AM05 gives Ni₄AgCuIn₂ (Pm) a DOS near EF (about ±0.2 eV) of 0.521 states/eV per atom.
r2SCAN+rVV10 predicts that famatinite Cu3SbS4 (I-42m) (remark: doubtful) has a DOS near EF (about ±0.2 eV) of 0.134 states/eV per atom.
PBEsol gives NbCrN2 (P4/mmm) (-1.5% uniaxial strain along [100]) a DOS near EF (about ±0.2 eV) of 0.449 states/eV per atom, a Fermi velocity averaged over the Fermi surface of 6.001 10⁵ m/s, a spin polarization near the Fermi level of 2.07 %, a highest spin moment of any atom of 2.340 Bohr magnetons and a uniaxial stress (+ tensile, − compressive) of -6.162 GPa.
PBE predicts that Ta5NbSb2 (P-4m2) (+1% biaxial strain in the (001) plane) has a DOS near EF (about ±0.2 eV) of 0.398 states/eV per atom, an E(ε) − E(0) of 4.387 meV atom⁻¹ and a direction-averaged in-plane stress σip (positive for tension) of 3.802 GPa.
PBEsol gives BaPbSO₆ (F4̄3m) a DOS near EF (about ±0.2 eV) of 1.272 states/eV per atom.
LDA predicts that ScBN2 (P4/mmm) (remark: doubtful) has a DOS near EF (about ±0.2 eV) of 0.148 states/eV per atom.
PBE gives Ag₂Cu₃NiSn₂ (Pm) a DOS near EF (about ±0.2 eV) of 0.374 states/eV per atom.
PBE+D3(BJ) predicts that Au₅Cu (R32) has a DOS near EF (about ±0.2 eV) of 0.319 states/eV per atom.